Zn occupying Ti sites at the (113) twin plane in C54 TiSi₂, solute density 1.4 per nm², axis labels chosen so that a < b < c by PBEsol + Landauer transport (remark: the same calculation in r2SCAN missed its lab check on pure metals' clean boundaries; may not be converged) → ΔRA relative to the clean boundary 0.23 fΩ m², RA 1.89 fΩ m², 1 − T̄ (T̄ = mean electron transmission probability) 53.1 %, Landauer G/A 0.2814 ×10¹⁵ S/m²
amorphous HfO₂ with 6.7 OH groups/nm², Cl atom (in Cl5W; bonded to W; Cl-W 2.34 Å) of reacted WCl6 (split into Cl5W (on Hf and O) and Cl (on Hf)), 0.84 nm⁻² coverage by PBEsol ΔSCF on r²SCAN+rVV10 geometries (remark: not checked against measurements; one small patch, and a learned potential made the glass; other products may be lower; less sure, as electrons probably drifted into a level that the hole pulls down) → ΔBE(Cl 2p3/2) vs. Cl bonded to W in WCl₆(g) -2.38 eV
non-crystalline InGaZnO₄, O vacancy holding one H (charge 0; as H on metal; the missing O was bonded to 1 In, 1 Ga and 1 Zn; nearest metals Ga at 1.9 Å, Zn at 1.9 Å, In at 2.5 Å, Ga at 2.6 Å and In at 2.9 Å) by r2SCAN (remark: not checked against measurements; a learned potential made the glass; it may ionize in a larger cell; this form is never the stable one in HSE06) → In, Ga and H hyperfine-induced ESR width (SD of the full spectrum about its centre) 82.6 mT, root-mean-square width of the entire electron spin resonance spectrum arising from indium, gallium and hydrogen hyperfine interactions (neglecting the nucleus that broadens it most) 22.4 mT, spin delocalization (participation ratio, fraction of the ~170-atom cell) 0.038
IrSi (space group Pnma, orthorhombic), Ar bound to the Ir vacancy, Ar environment: 1 Ir + 5 Si, off-lattice host Si by r2SCAN (remark: not checked against measurements; the small cell strains the interstitial, raising its energy) → interstitial Ar–vacancy binding energy without zero-point correction (positive = attractive) 2.16 eV, E_bind(Ar_i–vacancy) incl. ZPE (attraction positive) 2.16 eV